formula, space group, theory, ΔEf [eV atom⁻¹]
langbeinite-type Mn2O12S3Tl2, -, r²SCAN+U, -1.73
monoclinic Cu2HgS2Se2Sn, C2, HSE06, -0.40
CaBeP, P63/mmc, r²SCAN, -0.86
monoclinic AlGaTe3, Cc, HSE06, -0.49
Co5SiB2, I4/mcm, PBEsol, -0.40
orthorhombic Sb2Sn4Zr3, C222, r²SCAN, -0.49
monoclinic P6Pd5Sr4Zn, C2/m, r²SCAN, -0.95
tetragonal MgMn5O8, I-4m2, r²SCAN+U, -2.20
monoclinic Ag2RbSc3Te6, C2/m, r²SCAN, -1.13
rhombohedral HfP2Sr, R-3m, HSE06, -1.35
hexagonal Ge3Mg2O8, P63mc, HSE06, -2.05
PrGeSi, I41md, r²SCAN, -0.63
tetragonal Al2MoO6, P42/mnm, HSE06, -2.52
monoclinic Ba2S3, C2/c, r²SCAN, -1.90
orthorhombic CsHgSe3Y, Cmcm, HSE06, -1.42
tetragonal PoSiZr, P4/nmm, rev-vdW-DF2, -0.65